DFT results

compound, space group, case, method, remark, min. optical phonon freq. at Γ (imag. as negative) [1/cm]
Na2TaNbO6, P4/mmm, -, GGA-PBE, doubtful, -159.8
InAl2P2As, Imm2, -, GFN1-xTB (tight binding), -, 45.63
In5PAs2Sb2, R3m, -, LDA, -, 27.18
ScBCO, -, two-dimensional (2D) nanosheet, GGA-PBEsol, -, -132.4
NbTa2, P-3m1, -, GGA-PBEsol, -, 96.56
TaFe2, Fd-3m, -, EAM (force field), -, 129.4
AlPO4 (aluminum phosphate), I-4, -0.75% biaxial strain in the (001) plane, GGA-PBEsol, -, 121.1
tetradymite-type Sb2SeTe2, -, -, PET-OMAD-S+D3(BJ) (machine-learned potential), -, 53.32
SnGeBi2Sb2Se8, P2, -, MACE-MPA-0 (machine-learned potential), -, -110.6
HfTiS4, P2/m, +0.75% shear strain between [010] and [001], rev-vdW-DF2, -, -82.39
SrAu5, P6/mmm, -0.75% uniaxial strain along [0001], PET-OMat-S (machine-learned potential), -, 36.51
Sc5InN6, P2/m, +1% uniaxial strain along [010], GGA-PBE, -, 116.8
HgMg4S5, R3m, -, GGA-PBEsol, -, 28.14
GaAlSb2, P-4m2, -, MACE-MPA-0 (machine-learned potential), -, 63.38
YGa2N3, Immm, -, GGA-PBE, -, -258.8
Al3PAs2, Imm2, -, GFN1-xTB (tight binding), -, 67.71